Relaxed structures from a DFT study of interstitial Be at the As core of the 90° Shockley partial in BAs (F-43m)

They can include metastable forms and reference structures, such as a clean host or a free molecule. Learned potentials proposed many of the starting structures, and made any amorphous part.

The defect in the dipole's cell (As288B288Be, charge +2), relaxed in r2SCAN:
577
Lattice="16.5858 -16.6472 0.0114 18.557 16.6472 -0.0169 0 0 13.5337" pbc="T T T"
As 17.343 -14.208 0.018
B 19.252 -13.492 0.023
As 19.164 -11.422 0.014
B 15.279 -10.723 0.018
B 21.079 -10.702 0.01
As 9.274 -8.667 0.014
As 15.214 -8.642 0.01
As 21.047 -8.649 0.007
B 17.174 -7.961 0.012
As 17.184 -5.885 0.011
As 22.989 -5.917 0.003
B 24.935 -5.263 0.019
B 7.254 -5.168 0.009
B 13.266 -5.174 0.007
B 19.149 -5.202 0.008
As 24.963 -3.212 0.03
As 7.19 -3.076 0.002
As 13.343 -3.086 0.009
As 19.225 -3.128 0.009
B 3.215 -2.431 0.024
B 15.358 -2.415 0.009
B 21.198 -2.45 0
As 15.574 -0.34 0.023
B 0.991 0.351 0.031
B 17.559 0.351 0.004
As 17.791 2.423 0.009
As 6.495 2.487 0.005
As 12.064 2.552 0.023
B 25.814 3.019 0.029
B 19.78 3.118 0.006
B 31.944 3.128 0.009
B 14 3.175 0.009
As 25.833 5.137 0.013
As 14.076 5.225 0.009
As 19.885 5.193 0.006
B 16.019 5.901 0.005
B 21.867 5.877 0.008
As 10.252 7.974 -0.007
As 16.051 7.96 0.006
As 21.901 7.963 0.006
B 12.191 8.633 0.014
B 17.992 8.657 0.002
B 23.869 8.657 0.01
As 12.182 10.671 0.031
As 17.976 10.727 0.001
As 23.856 10.754 0.003
B 14.104 11.366 -0.004
B 19.912 11.429 0.001
As 19.84 13.505 0
B 15.943 14.164 -0.008
B 26.906 -2.588 0.107
As 2.994 -0.34 0.064
B 6.743 0.393 0.077
B 11.605 0.568 0.296
As 27.201 -0.594 0.404
B 9.952 0.563 0.991
As 29.481 -0.57 1.545
As 9.328 2.539 1.525
B 10.279 -5.122 1.649
As 10.305 -3.003 1.589
B 7.368 5.966 1.642
As 14.47 -14.251 1.71
B 16.371 -13.486 1.713
As 16.259 -11.421 1.708
As 22.046 -11.397 1.692
B 12.257 -10.778 1.707
B 18.192 -10.724 1.706
As 12.237 -8.652 1.699
As 18.147 -8.654 1.703
As 23.935 -8.651 1.678
B 8.283 -7.959 1.709
B 14.222 -7.969 1.706
B 20.088 -7.96 1.7
B 25.878 -8.007 1.695
As 25.874 -5.979 1.705
As 14.23 -5.869 1.706
As 20.1 -5.897 1.7
As 8.288 -5.833 1.696
B 16.217 -5.195 1.705
B 22.049 -5.22 1.696
As 22.112 -3.153 1.698
As 4.244 -3.103 1.717
As 16.295 -3.113 1.708
B 29.702 -2.593 1.697
B 24.065 -2.495 1.714
B 6.199 -2.365 1.729
B 12.388 -2.353 1.682
B 18.287 -2.428 1.7
As 18.48 -0.354 1.691
As 24.231 -0.411 1.682
B 20.483 0.341 1.667
B 33.235 0.307 1.685
B 14.696 0.364 1.725
As 14.899 2.439 1.702
As 20.739 2.41 1.69
As 3.648 2.453 1.707
B 28.846 2.973 1.706
B 16.862 3.125 1.701
B 22.775 3.077 1.692
B 5.523 3.195 1.687
B 11.179 3.304 1.684
Be 30.965 3.829 1.687
As 28.769 5.14 1.696
As 16.962 5.196 1.698
As 22.851 5.168 1.696
As 11.205 5.307 1.692
B 24.851 5.84 1.717
B 13.142 5.932 1.698
B 18.924 5.89 1.697
As 13.159 7.968 1.705
As 18.963 7.966 1.696
As 24.87 7.959 1.702
B 15.089 8.652 1.697
B 20.92 8.662 1.696
As 15.073 10.706 1.697
As 20.908 10.745 1.695
B 16.993 11.412 1.693
B 22.861 11.457 1.695
As 16.923 13.478 1.687
B 18.832 14.19 1.69
As 18.63 16.282 1.697
B 27.805 -5.325 1.754
As 27.797 -3.299 1.799
As 12.73 -0.283 1.767
B 3.967 0.375 1.768
As 26.705 2.309 1.776
As 6.035 -0.267 1.867
B 26.192 0.274 1.94
As 9.847 -0.238 3.027
B 8.352 3.276 3.247
B 9.405 -2.298 3.29
B 23.302 0.304 3.346
B 30.246 0.278 3.31
As 8.333 5.297 3.313
As 17.347 -14.207 3.409
B 19.253 -13.488 3.406
As 19.163 -11.423 3.4
B 15.277 -10.728 3.397
B 21.081 -10.719 3.391
As 9.271 -8.67 3.401
As 21.044 -8.664 3.39
As 15.214 -8.647 3.399
B 11.245 -7.954 3.392
B 17.174 -7.964 3.395
B 22.975 -7.982 3.376
As 17.185 -5.889 3.394
As 22.975 -5.944 3.386
As 11.258 -5.829 3.367
B 24.916 -5.319 3.391
B 13.254 -5.158 3.399
B 19.148 -5.202 3.391
B 7.306 -5.107 3.398
As 24.928 -3.302 3.398
As 30.641 -3.218 3.409
As 13.311 -3.061 3.407
As 19.224 -3.131 3.39
As 7.297 -2.971 3.392
B 3.198 -2.435 3.401
B 15.343 -2.408 3.404
B 21.188 -2.446 3.386
As 21.348 -0.371 3.371
As 32.283 -0.399 3.35
As 2.976 -0.343 3.415
As 15.554 -0.334 3.439
B 0.999 0.353 3.392
B 11.79 0.394 3.442
B 17.565 0.352 3.409
As 29.93 2.345 3.412
As 17.796 2.424 3.392
As 23.705 2.363 3.414
As 12.026 2.48 3.372
As 6.472 2.556 3.394
B 13.976 3.14 3.391
B 19.788 3.116 3.386
B 31.929 3.118 3.377
As 25.828 5.131 3.436
As 14.063 5.206 3.389
As 19.89 5.194 3.386
B 16.011 5.888 3.389
B 21.874 5.88 3.387
B 27.821 5.852 3.423
B 10.252 5.967 3.376
As 10.253 7.99 3.388
As 16.046 7.951 3.388
As 21.91 7.972 3.385
B 12.195 8.634 3.401
B 17.987 8.652 3.387
B 23.884 8.676 3.39
As 12.189 10.665 3.421
As 17.972 10.722 3.385
As 23.884 10.787 3.384
B 14.102 11.376 3.396
B 19.907 11.424 3.384
As 19.831 13.498 3.381
B 15.94 14.167 3.378
As 13.315 -11.402 3.452
B 26.826 -2.598 3.506
B 25.804 3.012 3.483
B 6.925 0.561 3.693
As 26.511 -0.597 3.81
B 8.569 0.555 4.401
As 24.22 -0.567 4.931
As 9.189 2.52 4.926
As 10.292 -3.004 5.039
B 33.223 0.34 5.046
B 7.375 5.954 5.03
As 14.401 -14.221 5.101
B 16.332 -13.501 5.09
As 16.246 -11.429 5.1
As 22.043 -11.389 5.091
B 12.257 -10.734 5.119
B 18.182 -10.731 5.091
As 18.14 -8.661 5.089
As 23.939 -8.654 5.065
As 12.252 -8.639 5.085
B 8.281 -7.961 5.095
B 14.225 -7.955 5.089
B 20.081 -7.971 5.082
B 25.876 -7.989 5.088
As 25.874 -5.959 5.097
As 14.24 -5.867 5.084
As 20.09 -5.911 5.083
As 8.287 -5.839 5.086
B 27.809 -5.309 5.124
B 16.223 -5.192 5.085
B 22.034 -5.243 5.077
B 10.273 -5.125 5.067
As 22.081 -3.194 5.078
As 4.224 -3.122 5.085
As 16.306 -3.115 5.086
B 24.022 -2.58 5.074
B 29.661 -2.514 5.087
B 6.157 -2.369 5.082
B 18.295 -2.426 5.083
B 12.339 -2.348 5.12
As 18.493 -0.352 5.091
As 29.476 -0.419 5.06
B 20.473 0.347 5.072
B 3.846 0.371 5.121
B 14.579 0.371 5.145
As 14.884 2.439 5.091
As 20.727 2.417 5.083
As 3.642 2.459 5.089
B 16.858 3.12 5.082
B 22.745 3.1 5.085
B 28.932 3.101 5.124
B 5.525 3.214 5.09
B 11.129 3.174 5.059
As 11.176 5.233 5.063
As 16.961 5.194 5.081
As 22.841 5.182 5.084
As 28.865 5.182 5.095
B 13.121 5.897 5.081
B 18.924 5.886 5.079
B 24.837 5.863 5.105
As 13.147 7.946 5.088
As 18.962 7.962 5.078
As 24.865 7.97 5.087
B 15.084 8.634 5.079
B 20.919 8.656 5.078
As 15.074 10.688 5.079
As 20.904 10.738 5.075
B 16.992 11.411 5.076
B 22.854 11.444 5.075
As 16.925 13.483 5.073
B 18.837 14.197 5.072
As 18.635 16.289 5.061
As 27.796 -3.279 5.159
As 5.799 -0.287 5.173
As 12.498 -0.259 5.241
As 26.974 2.344 5.169
B 27.527 0.304 5.323
As 8.676 -0.267 6.405
B 9.135 -2.329 6.664
As 21.426 -0.38 6.729
B 23.48 0.305 6.701
B 30.413 0.304 6.718
As 23.746 2.373 6.746
B 8.348 3.255 6.66
As 8.325 5.281 6.716
As 17.33 -14.206 6.791
B 19.243 -13.494 6.788
As 13.29 -11.436 6.793
As 19.16 -11.423 6.784
B 15.242 -10.73 6.786
B 21.076 -10.702 6.778
As 9.276 -8.67 6.786
As 15.208 -8.649 6.782
As 21.046 -8.649 6.775
B 11.25 -7.956 6.773
B 17.167 -7.962 6.78
B 22.982 -7.965 6.76
As 17.183 -5.887 6.779
As 22.989 -5.918 6.77
As 11.271 -5.849 6.751
B 24.935 -5.262 6.787
B 7.253 -5.167 6.777
B 13.265 -5.172 6.775
B 19.147 -5.202 6.776
As 24.964 -3.211 6.797
As 30.643 -3.229 6.763
As 7.189 -3.076 6.769
As 13.343 -3.086 6.776
As 19.225 -3.128 6.776
B 3.214 -2.429 6.79
B 15.358 -2.414 6.776
B 21.198 -2.45 6.767
As 32.355 -0.378 6.751
As 2.991 -0.339 6.831
As 15.574 -0.34 6.79
B 0.987 0.354 6.8
B 6.743 0.393 6.844
B 17.559 0.351 6.771
As 17.791 2.423 6.776
As 29.993 2.375 6.792
As 6.493 2.487 6.773
As 12.064 2.552 6.79
B 25.813 3.019 6.806
B 19.78 3.118 6.773
B 31.928 3.135 6.779
B 14 3.176 6.776
As 25.839 5.137 6.785
As 14.076 5.225 6.776
As 19.885 5.193 6.773
B 10.251 5.944 6.752
B 16.019 5.901 6.772
B 21.867 5.877 6.776
B 27.826 5.856 6.78
As 10.253 7.974 6.76
As 16.051 7.961 6.773
As 21.901 7.963 6.773
B 12.191 8.634 6.781
B 17.991 8.658 6.77
B 23.869 8.658 6.778
As 12.183 10.672 6.798
As 17.975 10.728 6.769
As 23.856 10.754 6.77
B 14.104 11.37 6.763
B 19.912 11.431 6.768
As 19.838 13.507 6.768
B 15.942 14.176 6.759
B 26.907 -2.585 6.874
B 11.605 0.568 7.063
As 27.208 -0.591 7.176
B 9.952 0.563 7.758
As 29.486 -0.56 8.311
As 9.328 2.539 8.292
As 23.935 -8.651 8.445
B 10.278 -5.12 8.415
As 10.304 -3.003 8.356
B 12.388 -2.353 8.449
As 24.234 -0.41 8.449
B 20.483 0.342 8.434
B 7.367 5.966 8.409
As 14.412 -14.215 8.477
B 16.335 -13.496 8.48
As 16.243 -11.425 8.475
As 22.045 -11.398 8.459
B 12.248 -10.773 8.474
B 18.178 -10.727 8.473
As 12.236 -8.663 8.466
As 18.143 -8.657 8.47
B 8.283 -7.956 8.476
B 14.213 -7.963 8.473
B 20.085 -7.961 8.467
B 25.877 -8.006 8.462
As 25.874 -5.978 8.472
As 14.232 -5.87 8.473
As 20.099 -5.898 8.467
As 8.288 -5.832 8.463
B 27.805 -5.323 8.521
B 16.216 -5.192 8.472
B 22.048 -5.22 8.463
As 22.112 -3.153 8.464
As 4.243 -3.102 8.484
As 16.296 -3.112 8.475
B 29.702 -2.585 8.463
B 24.065 -2.493 8.481
B 6.199 -2.365 8.496
B 18.287 -2.427 8.467
As 18.481 -0.354 8.458
As 12.73 -0.283 8.534
B 33.232 0.346 8.451
B 3.964 0.376 8.535
B 14.696 0.365 8.492
As 26.73 2.314 8.542
As 14.899 2.44 8.469
As 20.74 2.411 8.457
As 3.641 2.454 8.474
B 28.857 2.988 8.471
B 16.862 3.125 8.468
B 22.775 3.078 8.459
B 5.519 3.194 8.454
B 11.179 3.304 8.451
As 28.822 5.125 8.462
As 16.963 5.196 8.465
As 22.851 5.168 8.463
As 11.205 5.307 8.459
B 24.85 5.839 8.483
B 13.142 5.933 8.465
B 18.924 5.891 8.464
As 13.159 7.968 8.472
As 18.963 7.966 8.463
As 24.871 7.959 8.469
B 15.089 8.654 8.464
B 20.92 8.663 8.463
As 15.073 10.708 8.464
As 20.908 10.746 8.461
B 16.992 11.416 8.459
B 22.861 11.458 8.462
As 16.92 13.484 8.453
B 18.829 14.198 8.457
As 18.618 16.288 8.464
As 27.799 -3.297 8.565
As 6.034 -0.266 8.634
B 26.191 0.283 8.704
As 9.847 -0.238 9.794
B 8.351 3.276 10.014
B 22.974 -7.982 10.143
B 11.244 -7.945 10.148
As 11.257 -5.827 10.135
B 9.405 -2.298 10.057
As 21.348 -0.371 10.138
As 32.277 -0.386 10.109
B 23.302 0.305 10.112
B 30.235 0.308 10.081
As 29.961 2.382 10.135
As 12.026 2.48 10.138
B 31.916 3.124 10.142
As 8.333 5.297 10.079
B 10.252 5.967 10.143
As 19.829 13.501 10.147
B 15.939 14.177 10.144
As 17.335 -14.206 10.169
B 19.244 -13.489 10.175
As 13.285 -11.443 10.154
As 19.159 -11.424 10.163
B 15.24 -10.736 10.162
B 21.078 -10.72 10.158
As 9.274 -8.673 10.163
As 15.208 -8.655 10.16
As 21.043 -8.664 10.156
B 17.167 -7.966 10.16
As 17.184 -5.89 10.16
As 22.975 -5.944 10.153
B 24.916 -5.319 10.157
B 13.253 -5.157 10.164
B 19.146 -5.202 10.158
B 7.305 -5.107 10.164
As 24.928 -3.301 10.164
As 30.641 -3.213 10.174
As 13.311 -3.061 10.173
As 19.224 -3.131 10.156
As 7.297 -2.971 10.159
B 3.197 -2.434 10.167
B 15.342 -2.407 10.171
B 21.188 -2.446 10.152
As 2.973 -0.342 10.182
As 15.554 -0.334 10.206
B 0.995 0.356 10.157
B 11.79 0.395 10.209
B 17.565 0.352 10.175
As 17.796 2.424 10.159
As 23.708 2.364 10.18
As 6.47 2.556 10.16
B 25.803 3.012 10.238
B 13.976 3.14 10.158
B 19.788 3.116 10.152
As 25.833 5.131 10.198
As 14.063 5.206 10.156
As 19.89 5.194 10.153
B 27.826 5.848 10.154
B 16.011 5.888 10.155
B 21.874 5.88 10.153
As 10.253 7.99 10.154
As 16.046 7.952 10.154
As 21.91 7.973 10.152
B 12.195 8.635 10.168
B 17.987 8.652 10.154
B 23.884 8.677 10.156
As 12.189 10.666 10.187
As 17.972 10.724 10.15
As 23.884 10.788 10.15
B 14.102 11.379 10.163
B 19.906 11.426 10.151
B 26.827 -2.596 10.272
B 6.924 0.561 10.46
As 26.511 -0.595 10.574
B 8.569 0.556 11.168
As 24.221 -0.566 11.696
As 9.189 2.52 11.692
As 14.402 -14.222 11.842
As 16.246 -11.429 11.849
B 12.258 -10.734 11.825
As 23.939 -8.654 11.831
As 12.251 -8.639 11.839
B 14.225 -7.955 11.848
B 20.081 -7.97 11.849
As 14.24 -5.867 11.849
As 20.09 -5.911 11.849
B 22.034 -5.242 11.844
B 10.273 -5.125 11.832
As 22.081 -3.194 11.844
As 10.292 -3.004 11.808
B 24.023 -2.579 11.84
B 6.157 -2.369 11.849
B 18.295 -2.426 11.849
As 29.474 -0.418 11.817
B 20.473 0.347 11.838
B 33.223 0.34 11.814
As 20.727 2.417 11.85
B 16.858 3.12 11.849
B 22.745 3.1 11.849
B 28.931 3.102 11.837
B 11.129 3.174 11.825
As 11.176 5.233 11.83
As 16.961 5.194 11.848
As 28.865 5.183 11.838
B 13.121 5.897 11.848
B 18.924 5.886 11.845
B 7.375 5.954 11.796
As 18.962 7.962 11.844
B 15.084 8.634 11.846
B 20.919 8.656 11.845
As 15.074 10.688 11.844
As 20.904 10.738 11.841
B 16.992 11.411 11.842
B 22.854 11.444 11.841
As 16.926 13.483 11.835
B 18.837 14.197 11.84
As 18.636 16.289 11.827
B 16.333 -13.501 11.865
As 22.043 -11.389 11.857
B 18.182 -10.731 11.856
As 18.14 -8.661 11.852
B 8.281 -7.961 11.853
B 25.876 -7.989 11.854
As 25.874 -5.959 11.863
As 8.287 -5.839 11.852
B 27.809 -5.31 11.89
B 16.223 -5.192 11.851
As 27.796 -3.279 11.925
As 4.224 -3.122 11.851
As 16.306 -3.115 11.853
B 29.661 -2.514 11.855
B 12.339 -2.348 11.887
As 18.493 -0.352 11.858
As 5.8 -0.287 11.939
B 3.846 0.371 11.886
B 14.579 0.371 11.912
As 26.973 2.345 11.926
As 14.884 2.439 11.858
As 3.642 2.459 11.854
B 5.525 3.214 11.857
As 22.841 5.182 11.85
B 24.837 5.863 11.863
As 13.147 7.946 11.854
As 24.865 7.97 11.852
As 12.498 -0.259 12.008
B 27.526 0.305 12.091
As 8.676 -0.267 13.171
B 9.135 -2.329 13.431
B 8.349 3.255 13.426
As 13.32 -11.396 13.495
B 11.25 -7.964 13.529
B 22.983 -7.965 13.526
As 11.272 -5.85 13.519
As 30.642 -3.233 13.529
As 21.426 -0.38 13.495
As 32.361 -0.393 13.511
B 23.481 0.304 13.467
B 30.421 0.274 13.487
As 29.961 2.337 13.515
As 23.744 2.372 13.511
As 8.325 5.282 13.483
B 10.251 5.944 13.518
B 27.822 5.859 13.512
